Calculated properties

At the BEEF-vdW level, a (10-11) film of Ti₄Mo₃ (about 11 Å thick ({433} on the underlying cubic axes), with Ta for the outermost Ti) shows a density of states within about 0.2 eV of the Fermi level of 1.528 states/eV per atom.

According to DFT (r2SCAN), CuAl2-type Ta₂Ni has a density of states within about 0.2 eV of the Fermi level of 0.873 states/eV per atom.

According to hybrid DFT (HSE06), a (100)-oriented surface of LaBi₂Sb₂ [Cmcm] (9.0 Å film) has a density of states within about 0.2 eV of the Fermi level of 0.425 states/eV per atom.

According to hybrid DFT (HSE06), the (100) surface of SrCa2Zn2 [Cmmm] (4.4 Å film) has a density of states within about 0.2 eV of the Fermi level of 0.665 states/eV per atom.

According to DFT (LDA), a (001)-oriented surface of gallium-III [I4/mmm] (11.2 Å film) (remark: doubtful) has a density of states within about 0.2 eV of the Fermi level of 0.322 states/eV per atom.

At the hybrid DFT (HSE06) level, SrPtGa [P-6m2] shows a density of states within about 0.2 eV of the Fermi level of 0.469 states/eV per atom and a mean Fermi velocity of 7.512 10⁵ m/s.

At the DFT (PBEsol) level, a (10-10)-oriented surface of UCoAl [P-62m] (5.6 Å film) (remark: doubtful) shows a density of states within about 0.2 eV of the Fermi level of 1.833 states/eV per atom and a largest spin moment on one atom of 1.741 μB.

At the DFT (PBEsol) level, a (110)-oriented surface of Au₃Sn₂Bi₂ [C2/m] (12.1 Å film) shows a density of states within about 0.2 eV of the Fermi level of 0.461 states/eV per atom.